Calculated properties

| formula | symmetry | case | theory | net spin on all the Al atoms [electrons] | net spin on all the Ge atoms [electrons] | net spin on all the La atoms [electrons] | net spin on all the O atoms [electrons] |
|---|---|---|---|---|---|---|---|
| α-Al2O3 | R-3c | Ge on Al's site next to La on Al's site, charge +2, spin 1/2, about C1 symmetry | HSE06 hybrid DFT | -0.02 | 0.00 | 0.03 | 0.99 |